baddeleyite-type hafnium oxide, titanium-nitrogen pair (Ti_Hf–N_i), in its lowest form at each charge by DD-r2SCAN (remark: the supercell may bias an open shell's anisotropy; not checked against measurements) → lowest diagonal component of the elastic dipole tensor in its principal axes, for charge state +2 and a Fermi level at the valence band edge (positive if it swells the crystal) -4.4 eV, intermediate principal value of the elastic dipole tensor (positive = expansive) for charge state +2, Fermi level at the VBM -1.1 eV, elastic dipole tensor, max. principal value (q = +2, E_F at VBM, > 0 for expansion) 2.5 eV
bare Co(0001) surface, N atom (bonded to 2 C and Si, and to Co of the surface; one of 2 alike) of intact adsorbed SiMe2(NMe2)2, coverage 1.19 per nm² by RPBE ΔSCF on r2SCAN+rVV10 geometries (remark: not checked against measurements; the hole is probably overscreened in this small cell) → N 1s core-level shift (CLS) referenced to N with 2 C and one Si as neighbors in the free SiMe2(NMe2)2 molecule, with the adsorbate-free substrate's work function added 0.70 eV
Pt [Fm-3m], free-standing 4.07 nm thick (111) film, 18 atomic layers by DFT (PBEsol) (remark: this method missed its lab check on elements' work functions) → electron work function 5.87 eV
layer of O* adatoms on Si-terminated TiSi(210) (axis convention b < c < a), 0.97 nm² cell by optB88-vdW//rev-vdW-DF2 (remark: not checked against measurements; the surface itself rearranges; at best metastable in rev-vdW-DF2; may be far too high, as forms that rebuild the surface were set aside) → E_f per adsorbate at 19.5 nm⁻² (average, referenced to O2(g)) -3.84 eV
fluorite-type platinum dialuminide by RPBE (remark: not checked against measurements) → e-ph coupling constant 0.423, transport electron-phonon coupling constant λ_tr 0.403, Allen-Dynes logarithmic average phonon frequency 15.4 meV
Sr-doped monoclinic Hf0.5Zr0.5O2 (P21/c) with Sr on 9.38% of cation sites and charge-compensating vacancies on 4.69% of O sites, stress-free, one quasi-random Zr15Hf14Sr3O61 cell by r2SCAN+rVV10 → average QTAIM atomic charge of Sr 1.59 e, average QTAIM atomic charge of Hf 2.71 e, average QTAIM atomic charge of Zr 2.67 e, average QTAIM atomic charge of O -1.36 e
the first intermediate in the aqueous cleavage of the Si-N bond of SiF3-NHSiH3 (a cluster model of silicon nitride) by HF with H3O⁺, 3 further explicit waters, etchant at 1 mol/L, its parts already together, associative path; at this point: adduct by ωB97M-V/SMD//B3LYP-D4 → Wiberg bond index of the Si–N bond to the leaving group 0.72, IAO-derived charge of the silicon center 2.01 e, intrinsic atomic orbital (IAO) charge of the departing nitrogen -1.17 e
OH-terminated amorphous Al2O3 (7.2 OH nm⁻²), reaction [C5H9O2]* + Mo(CO)6 → [C5H9O2]Mo(CO)5* + CO at a full inhibitor layer of pivalic acid (bound by tBuCOOH + OH* → C5H9O2* + H2O; 3.6 per nm²), less one molecule per cell,, 1.11 nm² cell by r2SCAN+rVV10 (remark: not checked against measurements; one patch of a glass that a learned potential made; the slab has a lower form) → transition-state level, with the zero of energy at the separated reactants 1.10 eV, energy barrier with respect to the adsorbed state 1.62 eV, ΔE, separated reactants → adsorbed products 0.60 eV, ΔE, separated reactants → separated products 1.02 eV
pristine Ru(0001), reaction Ru(chd)(CO)3 → Ru(chd)(CO)2* + CO* (Ru(chd)(CO)3 = tricarbonyl(1,3-cyclohexadiene)ruthenium) at a full inhibitor layer of acetic acid (bound by AcOH → C2H3O2* + ½ H2; 7.6 per nm²), 1.57 nm² cell by r2SCAN+rVV10 (remark: not checked against measurements; a surface atom is drawn up, over an unknown barrier; the inhibitors move aside, over an unknown barrier; the top may be a constrained point on the way into the layer) → transition-state level, with the zero of energy at the separated reactants 3.84 eV, change in transition-state energy due to the inhibitor (inhibited − uninhibited, most favorable site on each) 7.90 eV
the transition state of the gas-phase ligand exchange GaF3 + SiH2Cl2 → GaHF2 + SiHCl2F, singlet path by ωB97X-D3(BJ) → imaginary frequency magnitude 115 cm⁻¹, gallium–silicon interatomic distance for the additional bond joining the reactants 2.76 angstrom, Mayer bond order for the additional inter-reactant Ga-Si bond 0.19, Hirshfeld partial charge summed over the first reactant's atoms -0.05 e
zinc-blende Ge0.5Si0.5, copper at an interstitial site (Cu_i) by r2SCAN with HSE06 band edges (remark: a lower state may be missing) → most positive thermodynamically stable charge state 1 e, q_min (lowest stable charge state) 0.00 e
gas-phase reaction Cr(C6H6)2 → Cr(C6H6) + C6H6 by r2SCAN-D4//PBE0-D3(BJ) (remark: not checked against measurements) → bond dissociation energy at 298 K (as an enthalpy) 249.3 kJ/mol
Al4Ca intermetallic [I4/mmm], aluminum vacancy (V_Al) by r2SCAN meta-GGA (remark: this method missed its lab check on diffusion in compounds) → effective energy of formation of the defect at 300 °C, stoichiometric crystal 0.67 eV
oxygen vacancy with incorporated chlorine near the interface between amorphous Al2O3 and the amorphous InGaZnO4 beneath it, 2.4 Å into the amorphous InGaZnO4 from interface 1 by r2SCAN meta-GGA (remark: one site in one model; not checked against measurements) → dissociation energy for release of a free Cl atom, defect charge q = +1 in both initial and final states 4.08 eV
H3O⁺-assisted hydrolytic B–F bond scission in aqueous [B(OH)2F–F]⁻, 3 further explicit waters, etchant at 1 mol/L, dissociative path by ωB97M-V/SMD//B3LYP-D4 (remark: this method missed its lab check) → free energy of the pre-reaction complex with respect to the isolated reactants at 25 °C -1.1 kJ/mol, Gibbs energy of the first transition state relative to the separated reactants (B-F breaks and H transfer, 25 °C) 46.1 kJ/mol, G(intermediate) − G(separated reactants) at 25 °C (bond cleaved, no new bond in its place) 24.5 kJ/mol, Gibbs energy of the B–O bond-forming transition state (TS2) at 25 °C measured from the reactants at infinite separation 46.1 kJ/mol, G(product complex) − G(separated reactants) at 25 °C 22.1 kJ/mol
surface reaction SiFN(CH3)2_ads → N(CH3)2_ads + SiF_ads at the Ni/Si-terminated (111) surface of NiSi by r2SCAN+rVV10//rev-vdW-DF2 (remark: not checked against measurements; the surface itself rearranges) → reaction energy E_rxn, non-interacting separate adsorbates -0.19 eV
GaMe3 adsorbed on bare Ti(0001), coverage 0.84 per nm², intact by r2SCAN+rVV10 (remark: the slab's magnetism is unchecked; the slab's magnetism is probably much exaggerated; at best metastable, as a reacted form is lower in r2SCAN+rVV10) → E_def,surf 0.63 eV, adsorbate deformation energy 1.83 eV, interaction energy of the deformed adsorbate and surface -4.41 eV, non-local van der Waals contribution to the adsorption energy -0.43 eV
the gas-phase dissociative electron attachment e⁻ + SiF2(NEtMe) → SiF(NEtMe) + F⁻ by PBE0-D3(BJ)//ωB97X-D3(BJ) (remark: not checked against measurements) → reaction threshold energy from thermochemistry at 0 K 1.26 eV
Σ41 (910)[001] symmetric tilt grain boundary in fcc Ir by PBEsol + SOC + Landauer transport (remark: the same calculation in r2SCAN missed its lab check) → RA 0.408 fΩ m², average probability of electron reflection 44.0 %, Landauer conductance divided by cross-sectional area 1.080 ×10¹⁵ S/m²
OH-terminated amorphous SiO2 (4.1 OH nm⁻²), reaction [CH3O3S]* + Ru(tmm)(CO)3 → [CH3O3S]Ru(tmm)(CO)2* + CO (Ru(tmm)(CO)3 = tricarbonyl(trimethylenemethane)ruthenium) at a full inhibitor layer of methanesulfonic acid (bound by MeSO3H + OH* → CH3SO3* + H2O; 3.4 per nm²), 1.45 nm² cell, gas at 10 Pa by transition-state theory on r2SCAN+rVV10 (remark: not checked against measurements; from a constrained structure, not a true saddle; one patch of a glass that a learned potential made; the slab has a lower form; with estimated vibrations) → Arrhenius activation energy E_a with the adsorbed state as initial state, T = 250 °C 2.37 eV, log10 of the pre-exponential factor for the reaction from the adsorbed state in s⁻¹ at 250 °C 11.9, log10(k/s⁻¹) from the adsorbed state at 250 °C -10.9, log10 of the backward rate constant (s⁻¹) at 250 °C 8.7, log10 of the probability of reaction per gas-surface collision at 250 °C -23.1
gaseous TeH(OMe), name: hydrido(methoxo)tellurium by binary-encounter-Bethe (BEB) theory on Hartree-Fock orbitals with an ωB97M-V threshold (remark: not checked against measurements) → total electron-impact ionization cross section at 70 eV 9.45 Å², total electron-impact ionization cross section at 100 eV 9.04 Å², total electron-impact ionization cross section at 200 eV 7.03 Å², total electron-impact ionization cross section at 500 eV 4.07 Å², total electron-impact ionization cross section at 1000 eV 2.45 Å²
ditantalum nitride (Ta2N) [P-31m], bound O–vacancy pair, with the vacancy on the N site,, the lowest of the inequivalent N sites by r2SCAN+rVV10 on rescaled r2SCAN geometries (remark: not checked against measurements) → log₁₀ c_v for 50% O trapping at 100 °C (c_v in vacancies per host atom) -25.9, log₁₀ c_v for 50% O trapping at 400 °C (c_v in vacancies per host atom) -14.6, log₁₀ c_v for 50% O trapping at 800 °C (c_v in vacancies per host atom) -9.3
gas-phase reaction AlMeF2 → AlMeF + F by a collision-limit estimate on ωB97M-V//PBE0-D3(BJ) (remark: not checked against measurements) → log10(k∞,max/s⁻¹) at 200 °C -55.5, log10(k∞,max/s⁻¹) at 300 °C -42.7, log10(k∞,max/s⁻¹) at 400 °C -33.8
hydrogenated amorphous silicon carbonitride (SiCN:H) with 39% H (modelled as Si36N22C28H54), reaction Si-H + HCl → Si-Cl + H2 of one molecule with one Si-H bond, at one 1.5 Å bond picked for a low product, with the attacked Si bonded to 1 H, 1 N and 2 C, and the leaving H to 1 Si by PBE0-D3(BJ) on r2SCAN+rVV10 geometries (remark: the same calculation in r2SCAN+rVV10 missed its lab check on reaction energies; the glass is a bond-switching model) → energy of reaction (referenced to the free gas and pristine glass, with the byproduct desorbed to the gas phase, negative when favorable) -1.19 eV